DFT results

When a Ga atom (neighbours O at 1.83, 1.84 and 1.84 Å; H at 1.71 Å; nearest metal Ga at 3.06 Å; 1.71 Å from the defect) at an O vacancy holding two H (charge +2; as one H on metal and a hydroxyl; the missing O was bonded to 2 Ga and 1 Zn; nearest metals Ga at 1.8 Å, Ga at 1.9 Å, Zn at 2.5 Å, Zn at 3.9 Å and Ga at 3.9 Å) in InGaZnO4 in the amorphous phase is calculated with HSE06 on r²SCAN geometries (remark: such values missed their lab check; a learned potential made the glass), the C_Q(⁷¹Ga) is -18.1 MHz and the quadrupolar asymmetry parameter η_Q is 0.76.